DFT results

CdZrN2 [R-3m] by r2SCAN+SOC => ΔEf -0.91 eV atom⁻¹
rhombohedral silver vanadium trioxide [R-3] by r2SCAN => ω_max(Γ) of the simulation cell 797.9 cm-1
antiperovskite Sr₃SnO [Pm-3m], -2.4% biaxial strain parallel to (001) by LDA (remark: without LO-TO splitting) => ω_max(Γ) 314 cm-1
Ti2PtSi2 [C2/m] by PET-MAD-S 1.6 (machine-learned potential) => volume per atom 14.9 Å³/atom
orthorhombic SrCuZn₂Ga [Imm2] by r2SCAN => a 4.299 Å, lattice constant b 4.319 Å, c 10.46 Å, theoretical density 6.015 g cm⁻³, average nearest-neighbor distance 2.654 Å
orthorhombic AgBTeSe [I2₁2₁2₁] by r2SCAN+rVV10 (remark: doubtful) => reciprocal of the direction-averaged inverse hole effective mass 0.281 m₀
rhombohedral PbZn₄Se₂Te₃ [R3m] by r2SCAN+SOC => effective mass of electrons 0.79 m₀
monoclinic GaAl₂NP₂ [Cm] by PET-MAD-S 1.6 (machine-learned potential) => wavenumber of the lowest-lying optical phonon at the Brillouin zone centre (negative if imaginary) 141.4 cm-1
ZrMo3B4 [Pmm2] by HSE06 => average DOS within approximately ±0.2 eV of the Fermi level 0.288 states/eV per atom
fluorite-type platinum dialuminide [Fm-3m] by r2SCAN => ω_max(Γ) of the simulation cell 323.3 cm-1
tetragonal ScZrCoZn [P4mm] by PBEsol => volume per atom 16.5 Å³/atom
tetragonal ordered CuIn₀.₅Al₀.₅S₂ [I-42m], in the unit cell of Cu₂GaAlS₄ by HSE12s => calculated energy gap 2.35 eV
trigonal Pd₂Tl₃ [P-3m1] by r2SCAN => theoretical density 12.34 g cm⁻³, average nearest-neighbor distance 2.826 Å, a 4.761 Å, c 5.664 Å, average distance from the Tl site to the atoms in its nearest-neighbour shell 3.078 Å
monoclinic NaHClBr [Cm], +1.5% biaxial strain parallel to (100) by HSE06 => calculated minimum direct band gap 5.723 eV
Nb4Pt [I4/m] by HSE12s => average DOS within approximately ±0.4 eV of the Fermi level 0.692 states/eV per atom
trigonal Hf₂SnS₂Se₄ [P3m1] by MS1 => calculated minimum direct band gap 1.616 eV
Na2SnZrTe4 [P2/m] by LDA => volume per atom 28.8 Å³/atom
monoclinic Sr₄AgAs [P2/m] by HSE06+D3(BJ) (remark: without LO-TO splitting) => ω_max(Γ) 156 cm-1
CdZn2HgSe3Te [Cm] by r2SCAN => average distance between Zn and its 4 nearest neighbours 2.531 Å, average distance between Hg and its 4 nearest neighbours 2.691 Å
tetragonal strontium orthogermanate [I4/mmm], +1.5% biaxial strain parallel to (001) by r2SCAN => wavenumber of the lowest-lying optical phonon at the Brillouin zone centre (negative if imaginary) 125.6 cm-1, average lattice thermal conductivity at 300 K 8.082 W/mK, in-plane (⊥ c) lattice thermal conductivity at 300 K 8.158 W/mK, c-axis lattice thermal conductivity at 300 K 7.932 W/mK, lattice thermal conductivity (κxx + κyy + κzz)/3 at 300 K with one isotope per element 8.121 W/mK
tetragonal ordered NaAl₀.₅Ga₀.₅S₂ [I-42m] by PBEsol => calculated energy gap 2.91 eV
NiZnAl [Pmmm] by LDA => volume per atom 14.1 Å³/atom
MgSc2Zr [P4mm] by PET-MAD-S 1.6 (machine-learned potential) => bulk modulus 54 GPa
rhombohedral MgLu₂SiO₆ [R-3] by PBEsol (remark: without LO-TO splitting) => ω_max(Γ) 758 cm-1
4H-germanium, [11-20] axis strained uniaxially by -1.6% by GW (G0W0 from HSE06) => calculated minimum direct band gap 0.810 eV
rhombohedral ordered Sc₀.₅Al₀.₅N [R-3m], [11-20] axis strained uniaxially by -1.6% by optB88-vdW => volume per atom 9.8 Å³/atom
Ga3Al2N4P [Cm] by PET-OMat-S (machine-learned potential) => θD^el 600.6 K
tetragonal CaPd₂GeSi [I4mm] by PBEsol => bulk modulus 107 GPa
orthorhombic TaNi₅ [Cmmm], -2.25% biaxial strain parallel to (001) by r2SCAN => a 3.515 Å, lattice constant b 10.36 Å, c 3.710 Å, theoretical density 11.65 g cm⁻³, average nearest-neighbor distance 2.444 Å, min. Ta–1NN distance 2.476 Å
orthorhombic SnGe₅ [Imm2], +4.5% biaxial strain parallel to (010) by PBEsol (remark: without LO-TO splitting) => ω_max(Γ) 254 cm-1
rhombohedral BiSbIn₂O₆ [R3] by PBEsol => reciprocal of the direction-averaged inverse hole effective mass 2.063 m₀, Voigt–Reuss–Hill shear modulus 24.99 GPa, VRH Young's modulus 66.67 GPa, ω_max(Γ) of the simulation cell 609.9 cm-1, enthalpy of mixing ΔH_mix from the R3c end members BiInO₃ and SbInO₃ 9.258 meV/atom, Poisson's ratio νH in the Hill approximation 0.334
MgHfPd2 [P4/mmm] by MACE-MPA-0 (machine-learned potential) => ΔEf -0.72 eV atom⁻¹